{"compound": "MgSe", "space_group": "P63/mmc", "experiment": "MgSe (zincblende, F-43m): band gap = 4.0 eV", "method": "hybrid DFT (HSE06)", "calculated smallest direct band-gap energy E_g,dir [eV]": 3.48}
{"compound": "KMgTeCl", "space_group": "P21/c", "method": "hybrid DFT (HSE06)", "calculated smallest direct band-gap energy E_g,dir [eV]": 3.74, "calculated fundamental gap including spin–orbit effects [eV]": 3.52}
{"compound": "LuHfTaO6", "space_group": "P212121", "method": "hybrid DFT (HSE06)", "calculated smallest direct band-gap energy E_g,dir [eV]": 5.91, "density [g/cm3]": 9.50, "E_compound − E_competing phases [meV/atom]": 30}
{"compound": "CsMg5H11", "space_group": "P21", "method": "hybrid DFT (HSE06)", "calculated smallest direct band-gap energy E_g,dir [eV]": 4.08}
{"compound": "W3MoSe2S6", "space_group": "P63/mmc", "method": "r2SCAN+rVV10", "calculated smallest direct band-gap energy E_g,dir [eV]": 1.64}
{"compound": "BaPb2TeSe2", "space_group": "P-3m1", "method": "r2SCAN+rVV10", "calculated smallest direct band-gap energy E_g,dir [eV]": 1.57}
{"compound": "CsMg4B3N6", "space_group": "P21/c", "method": "hybrid DFT (HSE06)", "calculated smallest direct band-gap energy E_g,dir [eV]": 3.77}
{"compound": "Ba2Sc2O5", "space_group": "Pbam", "method": "DFT (r2SCAN)", "calculated smallest direct band-gap energy E_g,dir [eV]": 3.28}
{"compound": "Mg3AsN", "space_group": "Pnma", "method": "hybrid DFT (HSE06)", "calculated smallest direct band-gap energy E_g,dir [eV]": 2.28, "calculated fundamental gap including spin–orbit effects [eV]": 2.21}
{"compound": "Rb5Ti4O6F9", "space_group": "Cm", "method": "hybrid DFT (HSE06)", "calculated smallest direct band-gap energy E_g,dir [eV]": 4.00, "calculated fundamental gap including spin–orbit effects [eV]": 3.99, "density [g/cm3]": 4.12, "E_compound − E_competing phases [meV/atom]": 37}
{"compound": "CuGaGe2P4", "space_group": "I-4", "method": "hybrid DFT (HSE06)", "calculated smallest direct band-gap energy E_g,dir [eV]": 1.63, "calculated fundamental gap including spin–orbit effects [eV]": 1.37}
{"compound": "SrNdAlGeO6", "space_group": "R3", "method": "hybrid DFT (HSE06)", "remark": "4f levels left out", "calculated smallest direct band-gap energy E_g,dir [eV]": 5.56, "calculated fundamental gap including spin–orbit effects [eV]": 5.51}